Calculated properties

HfCl4 adsorbed on bare TiC(100) (coverage 0.82 per nm², intact) was studied in rev-vdW-DF2, where its length of the shortest adsorbate-to-surface Hf-C bond equals 2.11 angstrom.